Calculated properties

Calculations on the etch step (*CH2)Si(CH3)3 + H2O(g) → *CH3 + Si(CH3)3(OH)(g) (H2O breaking the last Si-C back bond) on hydroxylated α-cristobalite SiO<sub>2</sub>(101) (4.9 OH/nm², single silanols) (in-plane cell area of 1.63 nm²) with r2SCAN+rVV10 yield a newly formed C–H bond distance in the product state of 1.09 Å.